At the optB86b-vdW level, the MoSSe/WSe2 heterobilayer with AbA BcB stacking (top layer Se-Mo-S from the bottom up) (stacking sequence read from the bottom up, capital letters denote anions, lattice-matched by strain) (remark: not checked against measurements) shows a valence band maximum with respect to the top-surface vacuum level of -6.005 eV and a CBM vs. vacuum (top surface) of -4.707 eV. At the rev-vdW-DF2 level, a 5-layer stack of WSe2 in AbA CaC AcA BaB AbA stacking (bottom-up stacking notation, uppercase anions) (remark: not checked against measurements) shows a valence band maximum with respect to the top-surface vacuum level of -5.044 eV and a CBM vs. vacuum (top surface) of -4.012 eV. At the DFT-LDA level, a bilayer of α-In2Se3 (fourfold side down) on α-In2Se3 (fourfold side up) in AcBbA BcCaB stacking (at +4% biaxial strain, sites lettered from the bottom, anions in capitals) (remark: not checked against measurements) shows a valence band maximum with respect to the top-surface vacuum level of -6.658 eV and a CBM vs. vacuum (top surface) of -6.287 eV. According to rev-vdW-DF2, monolayer MoS2 on a polar monolayer of α-In2Se3-type Ga2S3 (2×2 on √3×√3 cells, rotated by 30°, the polar layer strained to fit, the polar layer's dipole towards MoS2, which lies on its fourfold side) (remark: not checked against measurements) has a valence band maximum with respect to the top-surface vacuum level of -5.736 eV and a CBM vs. vacuum (top surface) of -4.409 eV.